Calculated properties

Within DFT (LDA), an arsenic-on-germanium substitution (AsGe) in trigonal TaGe<sub>2</sub> [#153] (substitution level 1/18) (remark: doubtful: it includes the strain energy of another functional's geometry) is found to have a substitution energy E<sub>sub</sub> of 0.10 eV.
Within MEAM (force field), the (110) surface of tetragonal FeMn [#123] (d<sub>slab</sub> = 3.4 Å) is found to have a γ<sub>surf</sub> of 1.84 J/m^2.